Calculated properties

V2N (divanadium nitride) (P-31m), boron trapped by the vanadium vacancy, B next to 1 N; DFT-r2SCAN; closest B-N contact: 1.59 Å; off-centre distance of boron from the closest ideal vanadium site (vacated): 1.36 Å